crystal	symmetry	method	absorption of a small sphere in water (400 to 700 nm) [μm²/μm³]	absorption of a small sphere in water (700 to 1350 nm) [μm²/μm³]
TiRhGe	P-62m	r2SCAN meta-GGA	11	4.2